Formula	Symmetry	System	Theory	Remark	Result
amorphous InGaZnO4	-	Zn atom (neighbours O at 1.90, 1.99, 1.99 and 2.00 Å; nearest metal Ga at 3.15 Å; 2.29 Å from the defect) at interstitial H (charge +1; as a hydroxyl; nearest metals Zn at 2.3 Å, Zn at 2.3 Å, Zn at 2.6 Å, Zn at 2.6 Å and In at 2.8 Å)	r2SCAN meta-GGA	not checked against measurements; a learned potential made the glass; without the cell's charged background, about 0.2 eV higher per unit of positive charge; with the core hole its sign may differ	initial-state ΔBE(Zn 1s) vs. the Zn mean in the defect-free film 0.00 eV; Zn 1s binding energy shift in the initial-state approximation, relative to the same atom without the defect 0.21 eV
alpha-quartz SiO2	P3221	F on O's site next to a vacancy of O, charge +1, atom: Si with 2 O at 1.59 to 1.60 Å, 1 F at 1.83 Å and 1 Si at 2.43 Å, 1.1 Å from the defect	r2SCAN meta-GGA	-	net Bader charge on Si in the ground state 2.06 e; Bader charge difference Δq of Si (defective minus pristine crystal) -1.17 e